{"compound": "TiTaRuNi3", "space_group": "R3m", "method": "hybrid DFT (HSE06)", "density of states within about 0.4 eV of the Fermi level [states/eV per atom]": 0.635}
{"compound": "La2Pd4Sb2AsP", "space_group": "P-4m2", "system": "SL with (m, n) = (1, 1)", "method": "DFT (r2SCAN)", "density of states within about 0.4 eV of the Fermi level [states/eV per atom]": 0.360}